{"compound": "CaNi4O8(01-12)", "space_group": "R-3m", "system": "O-terminated, with O and 2 Ni beneath and, on the other side, terminated by 2 O, with CaNi2 beneath", "method": "r2SCAN+U", "average surface energy [J/m^2]": 0.92, "unoccupied surface-state depth (Ec − Ess) [eV]": 0.33, "average of the principal surface stresses (mean of both faces, tension positive) [N/m]": 2.0}
{"compound": "YV0.25As0.75O4", "space_group": "I41/amd", "system": "random alloy", "method": "r2SCAN meta-GGA", "mixing energy per atom (ΔE_mix) [meV per atom]": -0.4, "regular-solution coefficient of the mixing energy [eV per shared site]": -0.014, "ρ [g cm⁻³]": 4.67, "departure of the cell volume from Vegard's law (positive if larger) [%]": 0.0}
{"compound": "Ca3Fe4V6O24(010)", "space_group": "P-1", "system": "O-terminated, with FeO2 beneath", "method": "r2SCAN+U", "surface relaxation Δz of the outer O atoms (relative to the slab center, outward positive) [Å]": 0.01}
{"compound": "CuCdAlTe3(010)", "space_group": "Cm", "system": "CuCdAlTe3-terminated, with CuCdAlTe3 beneath", "method": "r2SCAN+rVV10", "surface formation energy [J/m^2]": 0.44}
{"compound": "Ag2GaAlSe4", "space_group": "I-4", "system": "Ag on Ga's site, in the growth that favours it most", "method": "r2SCAN+rVV10 with HSE06 band edges", "energy of formation for net charge -1 with the electron chemical potential at the VBM [eV]": 1.90, "energy of formation for net charge -2 with the electron chemical potential at the VBM [eV]": 3.11}
{"compound": "MgRu2O8(001)", "space_group": "P1", "system": "O-terminated, with O and Ru beneath, from the bulk band edges", "method": "r2SCAN+rVV10", "IP [eV]": 6.29}
{"compound": "FePd2(001)", "space_group": "I4/mmm", "system": "Pd-terminated, with Fe beneath", "method": "r2SCAN meta-GGA", "surface formation energy [J/m^2]": 1.41}
{"compound": "Bi1.267As0.733Te3", "space_group": "R-3m", "system": "random alloy", "method": "r2SCAN+rVV10", "mixing energy per atom (ΔE_mix) [meV per atom]": 14.9, "regular-solution coefficient of the mixing energy [eV per shared site]": 0.160, "ρ [g cm⁻³]": 7.05, "departure of the cell volume from Vegard's law (positive if larger) [%]": 1.8}